{"formula": "rhombohedral Cu3S2", "sg": "R3m, #160", "xc": "DFT (PBEsol)", "formation energy [eV/atom]": -0.2}
{"formula": "Ba4Sc8Ru3RhSb4", "sg": "Cmmm", "xc": "r²SCAN+rVV10", "formation energy [eV/atom]": -0.9}